Computed values

Crystal, Symmetry, Case, measured, Method, Remark, Calculated Eg (direct) [eV]
SSeZr, P3m1, "nanosheet, 2L", -, HSE06@PBE, "doubtful: the k-mesh, or the interpolation on it, may be too coarse", 2.239
ordered MoS1.5Se0.5, Cm, "nanosheet, 1-layer-thick film", -, HSE06@PBE, -, 2.238
AgBr2Cu(11-20), P3m1, 4.2 Å thick layer, -, DFT-LDA, -, 1.292
hexagonal diamond Si, P63/mmc, "(11-20) surface, 9.5 Å film, hydrogen-capped", "bulk Si (Fd-3m): smallest direct gap 3.5 eV (single crystal, approximate)", DFT (PBE), -, 1.601
Cd2STe, R3m, "(11-20) surface, 4.4 Å film", -, DFT (PBE), -, 2.045
GaInSeTe, P3m1, -, -, DFT (r2SCAN), -, 0.752
BiGeSbTe4, R3m, -, "BiGeSbTe4 (trigonal, R-3m): band gap 0.2 eV", hybrid DFT (HSE06), "doubtful: the step to a band edge, which was taken from another method's bands, may not hold here", 0.486
AlAs2In2Sb(010), Imm2, 4.3 Å thick layer, -, DFT-LDA, -, 0.948